Computed values

crystal & space group & case & functional & result \\
\hline
Sc₂Zn & I4/mmm, No. 139 & with the lattice vectors of Hf₂Zn & r2SCAN & mean distance to the nearest neighbour 2.815 Å; mean distance from the Sc site to its 12 nearest neighbours 3.102 Å \\
CoAsS & Pmn21 & +2.4% shear strain between [010] and [001] & TPSS & density of states within about 0.2 eV of the Fermi level 0.070 states/eV per atom \\
A15 niobium-germanium & - & uniaxial [001] strain of +3%, laterally clamped & OFR2 & density of states within about 0.2 eV of the Fermi level 1.233 states/eV per atom; uniaxial stress, positive in tension 7.177 GPa \\
LaO₂ScSe₂ & Aea2, No. 41 & - & MACE-MPA-0 (machine-learned potential) & volume 18.6 Å³/atom \\